Within N12, Fe1 Nb8 (Fmmm, no. 69) is found to have a DOS near E$_F$ (about ±0.2 eV) of 1.013 states/eV per atom.
The (001) surface of Zr2AuC (Cmcm) (4.7 Å film) was studied in HSE06, where its DOS near E$_F$ (about ±0.2 eV) equals 0.489 states/eV per atom.
Co1 Mg4 (C2/c, no. 15) was studied in rMS-RPBEl, where its DOS near E$_F$ (about ±0.2 eV) equals 0.490 states/eV per atom, its spin polarization P close to the Fermi level equals -20.48 % and its largest local spin magnetic moment μ$_{spin}$ equals 1.278 Bohr magnetons.
Ni4 Pt5 (C2/m, no. 12) was studied in PBEsol, where its DOS near E$_F$ (about ±0.2 eV) equals 1.599 states/eV per atom, its spin polarization P close to the Fermi level equals -41.15 % and its largest local spin magnetic moment μ$_{spin}$ equals 0.706 Bohr magnetons.
Al2 Fe3 Ga1 (P4/mmm, no. 123) was studied in r2SCAN (remark: doubtful), where its DOS near E$_F$ (about ±0.2 eV) equals 0.908 states/eV per atom, its spin polarization P close to the Fermi level equals -19.22 % and its largest local spin magnetic moment μ$_{spin}$ equals 1.890 Bohr magnetons.
Within r2SCAN+SOC, the (110) surface of Sc3HfCu2 (P4/mmm) (6.8 Å film) is found to have a DOS near E$_F$ (about ±0.2 eV) of 1.199 states/eV per atom.
Within r2SCAN, the (11$\bar{2}$0) surface plane of Al1 C2 Hf4 Se1 (P$\bar{6}$m2, no. 187) (6.6 Å thick film) is found to have a DOS near E$_F$ (about ±0.2 eV) of 0.519 states/eV per atom.
Within rev-vdW-DF2, the (010) surface plane of Mo4 V1 (C2/m, no. 12) (4.4 Å thick film) is found to have a DOS near E$_F$ (about ±0.2 eV) of 1.214 states/eV per atom.
Within PBEsol, 6R-CaSi$_2$ is found to have a DOS near E$_F$ (about ±0.2 eV) of 0.176 states/eV per atom.
Within GAM, a (10-10) film of Ca3Mg3In2Ga (about 14 Å thick (on the ordered crystal's own axes)) (remark: doubtful) is found to have a DOS near E$_F$ (about ±0.2 eV) of 0.608 states/eV per atom.
Nb3 Rh1 (Fm$\bar{3}$m, no. 225) was studied in r2SCAN, where its DOS near E$_F$ (about ±0.2 eV) equals 0.602 states/eV per atom and its average v$_F$ equals 3.907 10⁵ m/s.
Ag4 La5 Sn1 (P4/mmm, no. 123) was studied in HISS, where its DOS near E$_F$ (about ±0.2 eV) equals 0.722 states/eV per atom.
Within MS-PBEl, the (101) surface plane of Sb1 Ti3 (I4/mcm, no. 140) (11.6 Å thick film) is found to have a DOS near E$_F$ (about ±0.2 eV) of 0.987 states/eV per atom.
The (100) surface of BaPd2Al5 (Immm) (10.4 Å film) was studied in BEEF-vdW, where its DOS near E$_F$ (about ±0.2 eV) equals 0.579 states/eV per atom.
Within r2SCAN+D3(BJ)+SOC, the (101) surface plane of Cu2 La1 Zn4 (I4/mmm, no. 139) (8.0 Å thick film) is found to have a DOS near E$_F$ (about ±0.2 eV) of 0.529 states/eV per atom.
The (10-10) surface of TaMo7 (R-3m) (5.1 Å film) was studied in r2SCAN, where its DOS near E$_F$ (about ±0.2 eV) equals 0.989 states/eV per atom.
Within r2SCAN, a (10-10) film of Pt1 Sc1 Sn1 (t ≈ 8 Å, outermost Pt atoms replaced with Ni) is found to have a DOS near E$_F$ (about ±0.2 eV) of 0.832 states/eV per atom.
Within vdW-DF3-opt2, Ti4SnC2Se (P-6m2) is found to have a DOS near E$_F$ (about ±0.2 eV) of 0.458 states/eV per atom.
The (100) surface plane of B1 Ca3 Ir2 (C2/c, no. 15) (9.0 Å thick film) was studied in HSE06, where its DOS near E$_F$ (about ±0.2 eV) equals 0.431 states/eV per atom.
Within r2SCAN-L, As1 Cu1 Ge1 S1 (R3m, no. 160) is found to have a DOS near E$_F$ (about ±0.2 eV) of 0.061 states/eV per atom.
The (111) surface of PdIn2 (Fm-3m) (7.3 Å film) was studied in HISS (remark: doubtful), where its DOS near E$_F$ (about ±0.2 eV) equals 0.381 states/eV per atom.
The (100) surface of Nb2PdSi2 (P4/mbm) (19.1 Å film) was studied in vdW-DF2, where its DOS near E$_F$ (about ±0.2 eV) equals 0.740 states/eV per atom.
Within N12, Mn1 Pd4 (I4/m, no. 87) (remark: not the ground state) is found to have a DOS near E$_F$ (about ±0.2 eV) of 1.072 states/eV per atom, a spin polarization P close to the Fermi level of 6.87 % and a largest local spin magnetic moment μ$_{spin}$ of 3.876 Bohr magnetons.
Within HSE06, the (110) surface plane of Ru1 Ta1 (Cmmm, no. 65) (9.0 Å thick film) is found to have a DOS near E$_F$ (about ±0.2 eV) of 0.348 states/eV per atom.
A (110) film of Ca1 In4 Zn1 (roughly 13 angstroms thick, using the ordered phase's crystallographic axes) was studied in r2SCAN, where its DOS near E$_F$ (about ±0.2 eV) equals 0.368 states/eV per atom.
The (10$\bar{1}$0) surface plane of Al1 Cu3 Ti2 (P6$_3$/mmc, no. 194) (4.3 Å thick film) was studied in HSE06, where its DOS near E$_F$ (about ±0.2 eV) equals 0.313 states/eV per atom, its spin polarization P close to the Fermi level equals 14.34 % and its largest local spin magnetic moment μ$_{spin}$ equals 1.342 Bohr magnetons.
In the lab, LiFeO2 (I41/amd) shows an ordered moment of 4.5 μB (tetragonal, for Fe, 77 K). Within PBEsol, gamma-LiFeO$_2$ is found to have a DOS near E$_F$ (about ±0.2 eV) of 0.648 states/eV per atom, a spin polarization P close to the Fermi level of -48.10 % and a largest local spin magnetic moment μ$_{spin}$ of 2.675 Bohr magnetons.
The (110) surface plane of Mo1 Pd1 V2 (P4/mmm, no. 123) (10.8 Å thick film) was studied in LDA, where its DOS near E$_F$ (about ±0.2 eV) equals 1.096 states/eV per atom.
Within LDA, Ca2 In1 Ir2 (P4/mbm, no. 127) is found to have a DOS near E$_F$ (about ±0.2 eV) of 0.314 states/eV per atom.
Within HSE06, the (100) surface plane of B2 Co1 Ir1 Sr1 (I$\bar{4}$m2, no. 119) (5.6 Å thick film) is found to have a DOS near E$_F$ (about ±0.2 eV) of 0.304 states/eV per atom.
Within PBEsol, a (110) film of Ag1 Ni2 Si1 (thickness ≈ 8 Å, indices referred to the ordered cell, Zn substituted for the outermost Ag) is found to have a DOS near E$_F$ (about ±0.2 eV) of 0.478 states/eV per atom.
Within HISS, the (110) surface plane of In3 Ni5 Sn2 (Cmcm, no. 63) (7.9 Å thick film) is found to have a DOS near E$_F$ (about ±0.2 eV) of 0.364 states/eV per atom.